formula	symmetry	system	functional	remark	result
Ca2ScCu9 (100)	C2/m	12.2 Å thick	r2SCAN+D3(BJ)-ATM	-	calculated electronic band gap 0.00 eV
PtZn3 (100)	I4/mmm	3.8 Å thick	AM05	doubtful: it includes the strain energy of another functional's geometry	E_surf 1.80 J m-2
Ga7Te10	R32	V substituting for Te (site 4 of 5), 1 in 20	DFT-PBEsol	-	M_tot per cell 3 Bohr magnetons; maximum spin magnetic moment on a single atom 2.063 Bohr magnetons
Y2IrNi (100)	P21/m	5.2 Å thick	DFT-r2SCAN	-	calculated electronic band gap 0.00 eV
Li4CuNCl2 (100)	Immm	9.0 Å thick	HISS	-	EA 2.57 eV
Hf3Fe2Ni	P4/mmm	-	HSE12	-	DOS near E_F (about ±0.4 eV) 0.408 states/eV per atom
SrCd6Zn3Ag	P-6m2	-	PET-OMat-S (machine-learned potential)	-	V/N 22.4 Å³/atom
namansilite (NaMnSi2O6)	-	-	DFT-r2SCAN	-	maximum spin magnetic moment on a single atom 3.447 Bohr magnetons
Ta2Mo3 (110)	P4/mmm	9.0 Å thick	TASK	doubtful	DOS near E_F (about ±0.2 eV) 0.592 states/eV per atom
Rh4Cu2Ag3	Immm	-	DFT-r2SCAN	-	ΔE_f 0.23 eV atom⁻¹
Ge3Si3C2	Pmm2	neutral Si vacancy (site 1 of 3), 32-atom cell	PBEsol+D3	-	DOS near E_F (about ±0.4 eV) 0.119 states/eV per atom
Ga6PAs5	Cm	(010) surface, 17.9 Å film	DFT-r2SCAN	-	E_surf 0.73 J m-2